Calculated properties

According to DFT-HSE06, GeSiO4 (Cmmm) (+1.5% shear strain between [001] and [100]) has a calculated direct gap Eg,dir of 5.258 eV.
According to DD-RSH-CAM, BaCa₃Se₄ (P4/mmm) (at 4 GPa) has a calculated direct gap Eg,dir of 3.248 eV.